{"compound": "Ca2Ir2Sn", "space_group": "C2/c", "system": "(11-1) surface", "method": "DFT (r2SCAN)", "remark": "on (11−1), next to Ca and Ir", "r²SCAN barrier height E_b for dissociative chemisorption of gaseous N2 [eV]": 1.41, "kinetic barrier to dissociation of surface-bound N2 with the r2SCAN meta-GGA [eV]": 2.73, "N2 dissociation TS energy (r2SCAN) [eV]": 1.410, "r2SCAN dissociative adsorption energy of N2 (adjacent fragments) [eV]": -0.40}
{"compound": "TiAl12", "space_group": "R-3, #148", "system": "(4-3-11) surface plane", "method": "DFT (r2SCAN)", "remark": "on (4−3−11), next to Al and Ti", "r²SCAN barrier height E_b for dissociative chemisorption of gaseous N2 [eV]": 0.30, "r2SCAN dissociative adsorption energy of N2 (adjacent fragments) [eV]": -2.95}
{"compound": "CrB-type CaSi", "space_group": "Cmcm", "system": "(010) surface", "method": "DFT (r2SCAN)", "remark": "on (010), next to Ca and Si", "r²SCAN barrier height E_b for dissociative chemisorption of gaseous N2 [eV]": 1.02, "r2SCAN dissociative adsorption energy of N2 (adjacent fragments) [eV]": -1.91}